First-principles data

Within GGA-PBEsol, ordered W0.5Mo0.5C (space group #25) is found to have an electronic density of states near the Fermi level (within about 0.4 eV) of 0.189 states/eV per atom.

A (110) slab of zinc-blende Si0.5Ge0.5 (space group #216) (11.7 Å film with H-terminated surfaces) was studied in rSCAN, where its calculated minimum direct band gap equals 1.204 eV.